Calculated properties

[r2SCAN+U] CdZnNi2F8 [Cmmm]: magnetic moment per atom = 0.00 μ_B/atom
[r2SCAN meta-GGA] Zn3GeF8 [Cm] (remark: elastically unstable): theoretical density = 3.82 g cm⁻³
[r2SCAN meta-GGA] Sc4AlN2S [P-6m2] (remark: metallic, and in good metals electrons carry most of the heat): B/G = 1.36, longitudinal acoustic velocity = 8.33 km/s, transverse speed of sound = 5.07 km/s, v_m = 5.60 km/s, Debye temperature T_D = 672 K, glass limit of κ_lat = 1.7 W/m·K
[r2SCAN meta-GGA] LaMgPdAg [R3m]: lanthanum 5d density of states at the Fermi energy per eV per lanthanum atom = 1.04, lanthanum 4f density of states at the Fermi energy per eV per lanthanum atom = 0.10, palladium 4d density of states at the Fermi energy per eV per palladium atom = 0.12, silver 4d density of states at the Fermi energy per eV per silver atom = 0.034
[r2SCAN meta-GGA] La4InSnN [Cmcm]: nitrogen 2p density of states at the Fermi energy per eV per nitrogen atom = 0.021
[r2SCAN+rVV10] C42H30N2O2 [P-1]: number of 2p electrons per nitrogen atom in filled states = 3.2, N 2p-band center vs. VBM (occupied states) = -4.59 eV
[r2SCAN meta-GGA] AgGaAl6 [P4/mmm]: minimum Al–Al interatomic distance = 2.70 Å, shortest Ag–Ga bond length = 2.73 Å
[r2SCAN meta-GGA] Rh5Zn6Ga [Immm]: cell volume per atom = 13.5 Å³/atom
[r2SCAN+rVV10] Ag2SbBr6 [Pnnm]: silver 4d density of states at the Fermi energy per eV per silver atom = 0.71, antimony 5s density of states at the Fermi energy per eV per antimony atom = 0.80, antimony 5p density of states at the Fermi energy per eV per antimony atom = 0.022, bromine 4p density of states at the Fermi energy per eV per bromine atom = 0.81
[r2SCAN meta-GGA] Au3AlSn [C2/m]: spectral width of the hyperbolic regime = 0.00 eV, avg. Im ε_inter for λ from 800 to 2500 nm = 56
[r2SCAN+rVV10] La3SeS3 [R-3]: lanthanum 5d density of states at the Fermi energy per eV per lanthanum atom = 0.80, lanthanum 4f density of states at the Fermi energy per eV per lanthanum atom = 0.10, selenium 4p density of states at the Fermi energy per eV per selenium atom = 0.041, sulfur 3p density of states at the Fermi energy per eV per sulfur atom = 0.039
[r2SCAN+U+rVV10] TlCuMnBr6 [P312]: calculated electronic band gap E_g with SOC included = 0.00 eV
[r2SCAN meta-GGA] Zr2Ti5Co2Ni [P4/mbm]: cell volume per atom = 16.1 Å³/atom
[r2SCAN meta-GGA] HfZrRh2Sb2 [R3m]: second-order elastic constant C11 = 246 GPa, second-order elastic constant C12 = 105 GPa, second-order elastic constant C13 = 103 GPa, second-order elastic constant C33 = 248 GPa, second-order elastic constant C44 = 67.8 GPa, second-order elastic constant C14 = -3.6 GPa
[r2SCAN+rVV10 shifted to the HSE06 gap] BaCa2GeBr8 [P2/m]: direct absorption edge (α = 1 μm⁻¹) = 3.99 eV, calculated onset energy in excess of the band gap E_g = 0.01 eV, direct absorption edge (α = 10 μm⁻¹) = 4.31 eV, α at 589 nm (direct transitions only) = 0.00 per μm, ideal solar cell efficiency η (thickness L = 0.5 μm, direct absorption) = 0.0 %
[HSE06 hybrid DFT] Rb2EuCl4 [I4/mmm]: calculated band gap E_g = 2.69 eV